DFT results

Formula & Case & Theory & Remark & Binding energy E$_{b}$ of the hafnium 4f7/2 level with respect to the vacuum level of the surface without adsorbates (calibrated to one measured line) [eV] \\
\hline
clean monoclinic HfO$_{2}$(001) slab & surface Hf atom (bonded to 5 O, and to Cl of the adsorbate; 0.9 Å below the adsorbate-free surface's top heavy atom) beside intact adsorbed TaCl5, coverage 0.95 per nm² & PBEsol ΔSCF on r²SCAN+rVV10 geometries & its lab check passed, but had no case like this; the surface is metastable, as it has a lower form; its calibration, in a metal, may not carry over; at best metastable, as a reacted form is lower; less sure for a transition metal in a compound & 21.67 \\